HISS gives the point defect Ca_Ba in AuBa2Sr in #123 (sublattice concentration 1/16) a density of states within about 0.4 eV of the Fermi level of 0.889 states/eV per atom.
DFT-HSE06 gives a (100)-oriented film of PdTa8 (approximately 10 Å thick, with Nb on the outermost Ta sites) a work function of 3.5 eV.